1. KCuC2 (P42/mmc): r²SCAN number of electrons in occupied 3p states per K atom 6.0, occupied K 3p band centre relative to the VBM -13.19 eV, number of electrons in occupied 3d states per Cu atom 9.6, occupied Cu 3d band centre relative to the VBM -1.26 eV, number of electrons in occupied 2p states per C atom 3.3, occupied C 2p band centre relative to the VBM -2.85 eV
2. antiperovskite Mn3RhN (Pm-3m): r²SCAN Bader volume averaged over Mn sites 10.4 Å^3, Bader volume averaged over Rh sites 20.2 Å^3, Bader volume averaged over N sites 9.2 Å^3
3. C4H6O2N2 (P21/c): r2SCAN+rVV10 E_form -0.4 eV per atom
4. La4P2Cl3 (P-3m1): r2SCAN+rVV10 absorptive part of the interband relative permittivity at 0.5 eV 28, absorptive part of the interband relative permittivity at 0.75 eV 7.5, absorptive part of the interband relative permittivity at 1 eV 5.7, absorptive part of the interband relative permittivity at 1.25 eV 14, absorptive part of the interband relative permittivity at 1.5 eV 3.4, absorptive part of the interband relative permittivity at 2 eV 1.1